DFT results

Formula & Space group & Theory & Minimum nearest-neighbour distance for Ga [angstrom] \\
\hline
monoclinic LaZnGa & C2/m, No. 12 & r2SCAN meta-GGA & 2.581 \\
monoclinic GaSCl & P2$_1$/m, No. 11 & HSE06+D3 & 2.119 \\